DFT results

We ran DFT-r2SCAN on Ge1 Hg1 Sr2 (space group P4/mmm) (P4/mmm order with 33% unlike pairs) (remark: doubtful) and found that its energy per atom referenced to the Fm-3m atomic arrangement is 90.74 meV per atom.